Calculated properties

Within r2SCAN meta-GGA, the (100) surface of Ni5Ge in Cmmm (7.1 Å film) is found to have a calculated electronic band gap of 0.00 eV.

The (10-10) surface of Mg2IrAl3 in P63/mmc (13.6 Å film) was studied in HSE06 hybrid DFT, where its calculated electronic band gap equals 0.00 eV.

The (311) facet of L12 PdCu3 in Pm-3m (film thickness 6.6 Å) was studied in DFT (PBEsol), where its WF equals 4.80 eV.

Within r2SCAN+rVV10+SOC, the (10-10) facet of Ba2MgSn6 in P-3m1 (film thickness 18.0 Å) (remark: doubtful) is found to have an average DOS within approximately ±0.2 eV of the Fermi level of 0.289 states/eV per atom.

Within r2SCAN meta-GGA, F_O (next to 2 Al and 1 Pt) in PtAlO4 in I4_1md (1 of 16 replaced) is found to have an average DOS within approximately ±0.4 eV of the Fermi level of 0.407 states/eV per atom.

The (11-20) facet of MgY2GeO6 in R-3 (film thickness 10.8 Å) was studied in r2SCAN+rVV10, where its surface energy equals 1.50 J/m2.

Va_W× (site 1 of 2) in WMo in P4/nmm (W-rich environment, 32 atoms per supercell) was studied in r2SCAN+SOC (remark: doubtful: it includes the strain energy of another functional's geometry), where its E_form equals 3.44 eV.

Va_Mn× (site 2 of 2) in MgMn2P2O8F2 in P1 (pure-element reservoirs, 30-atom supercell) was studied in HSE06 hybrid DFT (remark: doubtful), where its E_form equals 9.87 eV.

CaY2ZrAs4 in P2/m was studied in r2SCAN meta-GGA, where its a-axis lattice constant equals 6.996 Å, its b lattice parameter equals 4.057 Å and its unit-cell parameter c equals 7.073 Å.

Sr3AsSb in Pmmn was studied in DFT (PBEsol), where its enthalpy of formation equals -1.08 eV per atom.

Within DFT (PBEsol), the (001) facet of BaNiSi in Cmce (film thickness 15.0 Å) is found to have a WF of 3.90 eV.

Within r2SCAN+SOC, Ta_U in Th3P4-type U3Sb4 (1 of 12 replaced) (remark: doubtful: the moment doesn't fit the electron count, so bands are partly filled on this k-mesh) is found to have a net spin magnetization integrated over the cell of 23.32 Bohr magnetons, a largest single-site spin moment (m_max) of 2.156 Bohr magnetons and a maximum absolute local orbital moment of 1.418 Bohr magnetons.

The (11-20) facet of InBiSe2 in R3m (film thickness 6.3 Å) was studied in r2SCAN meta-GGA, where its ionization potential equals 4.65 eV.

Within r2SCAN meta-GGA, the (110) facet of Mg3VRh4 in P4/mmm (film thickness 4.3 Å) is found to have a net magnetization of 0.03 Bohr magnetons per atom.

Mn substituting for Ir in La2IrGe3 in Fmmm (1 in 4) was studied in PBEsol+DMFT, where its largest long-lived d-shell local moment in the paramagnetic state equals 3.360 Bohr magnetons and its largest unscreened (instantaneous) d-shell local moment equals 3.529 Bohr magnetons.

IrRh2Pt in R-3m was studied in MS0, where its calculated electronic band gap equals 0.00 eV.

Cd5SSeTe3 in Cm was studied in DFT (PBEsol), where its hole effective mass (harmonic mean over directions) equals 0.404 m_e, its Voigt–Reuss–Hill shear modulus equals 14.91 GPa, its Young's modulus (Voigt–Reuss–Hill average) equals 40.36 GPa, its Poisson's ratio νH in the Hill approximation equals 0.353 and its polycrystalline longitudinal sound velocity equals 3.398 km/s.

K2UBr6 in Fm-3m was studied in r2SCAN meta-GGA (remark: doubtful), where its calculated electronic band gap equals 0.00 eV.

Within r2SCAN+SOC, Va_Si× in BaCuSi in P4/nmm (pure-element reservoirs, 24-atom supercell) is found to have an E_form of 1.25 eV.

Within r2SCAN+D3(BJ)-ATM, a neutral In vacancy in MgIn2Se4 in Fd-3m (28-atom cell, from the pure elements) is found to have an E_form of 5.30 eV.

Within vdW-DF-C09, KNa2YBr3Cl3 in P1 (remark: doubtful: it includes the strain energy of another functional's geometry) is found to have an alloy formation enthalpy from the R3 parent compounds KNa2YCl6 and KNa2YBr6 of 2.790 meV atom⁻¹.

Within DFT-LDA, the (10-10) facet of ScAl5N6 in P31m (film thickness 9.6 Å) is found to have an ionization potential of 6.17 eV.

F_i× in Rb2OsF6 in P-3m1 (pure-element reservoirs, 27-atom supercell) was studied in DFT (PBEsol), where its E_form equals -1.75 eV.

The (10-10) surface of Y3PdIn2Al3 in P-62m (12.3 Å film) was studied in DFT (PBEsol), where its average DOS within approximately ±0.2 eV of the Fermi level equals 0.636 states/eV per atom.